Calculated properties

| Crystal | Method | Formation energy (reference: atom in c-Si) [eV] | net energy change on hopping [eV] |
|---|---|---|---|
| Si hopping along Si⁰-Si³⁺-O at a rough Si(001)/SiO2 interface (entry 1: Si-Si 2.35 Å, Si-O-Si 115°) | PET-MAD (a learned potential) | 3.28 | 0.494 |